## KBr2Cl [R-3m]
r2SCANh results
ΔE_mix vs. R-3m KBr3 and R-3m KCl3: 70.23 meV/atom